DFT results

Calculations on the neutral V_Al defect in boehmite (HAlO2) (space group #36) (32-atom supercell) with vdW-DF-C09 yield a net spin magnetisation per cell of 3 μ_B and a highest spin magnetic moment among all atomic sites of 0.418 μ_B.

Calculations on Ga substituting for Pb in PbSnSTe (space group R3m) (25% Ga) with B3LYP (remark: doubtful) yield a net spin magnetisation per cell of 0.000 μ_B and a highest spin magnetic moment among all atomic sites of 0.000 μ_B.

Calculations on a neutral O vacancy in β-MnO2 (space group P42/mnm) (24-atom cell) with HSE06 yield a net spin magnetisation per cell of 0.000 μ_B and a highest spin magnetic moment among all atomic sites of 3.091 μ_B.

With PBEsol, we obtain for substitutional vanadium on the Te site in rhombohedral trinickel tellurate (space group #146) (substituted fraction x = 1/4) a net spin magnetisation per cell of 6.999 μ_B and a highest spin magnetic moment among all atomic sites of 1.449 μ_B.

Calculations on the Ge_Ga defect (site 4 of 4) in trigonal indium gallium selenide (InGaSe2) (space group #156) (x_Ge = 8.33%) with PBEsol+D3(BJ) (remark: doubtful) yield a net spin magnetisation per cell of 0.250 μ_B and a highest spin magnetic moment among all atomic sites of 0.031 μ_B.

Calculations on a neutral N vacancy (site 3 of 4) in Ga3AlN4 (space group Pm) (32-atom cell) with PBEsol (remark: doubtful: the moment doesn't fit the electron count, so bands are partly filled on this k-mesh) yield a net spin magnetisation per cell of 0.557 μ_B and a highest spin magnetic moment among all atomic sites of 0.078 μ_B.

With PBE+D3(BJ), we obtain for the Cd_Ga defect in beta-gallium monosulfide (space group #194) (-2.25% (0001) epitaxial strain, dopant fraction 1/16) (remark: doubtful: the moment doesn't fit the electron count, so bands are partly filled on this k-mesh) a net spin magnetisation per cell of 0.563 μ_B and a highest spin magnetic moment among all atomic sites of 0.071 μ_B.

With vdW-DF-C09, we obtain for the Si_P defect (site 1 of 2) in rhombohedral stannous metaphosphate (space group #146) (x_Si = 25%) a net spin magnetisation per cell of 0.998 μ_B and a highest spin magnetic moment among all atomic sites of 0.267 μ_B.